NaAlTe₂ (I4/mcm, tetragonal); DFT (r2SCAN); crystallographic density Dx 4.31 g cm⁻³; energy relative to competing phases 12 meV per atom; cohesion energy 3.13 eV atom⁻¹